First-principles data

Compound, Space group, Case, Theory, Remark, Result
orthorhombic ordered Ga0.5Al0.5As0.5Sb0.5, Pmc2_1, -, HSE06 hybrid DFT, -, lowest optical phonon at the zone centre (negative if imaginary) 54.36 cm⁻¹
SrNi2As2, I4/mmm, +1.5% biaxial strain in the (100) plane, HSE12s, -, lowest optical phonon at the zone centre (negative if imaginary) 30.05 cm⁻¹
rhombohedral Hf2Mo3Pt, R-3m, -, PET-OMAD-S (machine-learned potential), -, lowest optical phonon at the zone centre (negative if imaginary) 89.58 cm⁻¹
HfTaSi, P4/nmm, -, PET-OMAD-S (machine-learned potential), -, lowest optical phonon at the zone centre (negative if imaginary) 99.85 cm⁻¹
orthorhombic CuPt2NiAl4, Cmmm, -, DFT (PBEsol), -, lowest optical phonon at the zone centre (negative if imaginary) 59.41 cm⁻¹; electron-phonon coupling constant λ 0.653; electrons' mean free path at 300 K 10.27 nm
CsCl-type CoGa, -, (111)-plane biaxial strain: +2%, HSE06 hybrid DFT, -, lowest optical phonon at the zone centre (negative if imaginary) 211.4 cm⁻¹
CuGa3P2S2, P-4m2, -, DFT (PBEsol), -, lowest optical phonon at the zone centre (negative if imaginary) 72.30 cm⁻¹
rhombohedral AlGaSnI6, R3, -, r2SCAN+D3(BJ), -, lowest optical phonon at the zone centre (negative if imaginary) 22.50 cm⁻¹
triclinic CaReBr5Cl, P1, -, rVV10, not the ground state, lowest optical phonon at the zone centre (negative if imaginary) 28.34 cm⁻¹
rhombohedral ordered Ga0.6Al0.4P0.2As0.8, R3m, -, PET-OMat-S+D3(BJ) (machine-learned potential), -, lowest optical phonon at the zone centre (negative if imaginary) 43.74 cm⁻¹
orthorhombic Ni5Al, Cmmm, under uniaxial strain of -4.5% in the [001] direction, MACE-MPA-0 (machine-learned potential), -, lowest optical phonon at the zone centre (negative if imaginary) 149.1 cm⁻¹
orthorhombic magnesium silicon nitride, -, under uniaxial strain of +2.4% in the [100] direction, r2SCAN meta-GGA, -, lowest optical phonon at the zone centre (negative if imaginary) 216.9 cm⁻¹; mean electronic relative permittivity 4.085; long-wavelength refractive index (mean over directions) 2.021
monoclinic Hg2Pd3, C2/m, at the lattice parameters of Hg2Ag3, DFT (PBEsol), -, lowest optical phonon at the zone centre (negative if imaginary) 60.24 cm⁻¹
rhombohedral Na3CrH6, R-3, -, vdW-DF-cx, -, lowest optical phonon at the zone centre (negative if imaginary) 81.09 cm⁻¹
ScAlN2, I41/amd, at 8 GPa, DFT (PBEsol), -, lowest optical phonon at the zone centre (negative if imaginary) 210.8 cm⁻¹
trigonal LiSrCuF6, P312, +2.25% axial strain along [1-100] at fixed cross-section, r2SCAN meta-GGA, -, lowest optical phonon at the zone centre (negative if imaginary) 86.28 cm⁻¹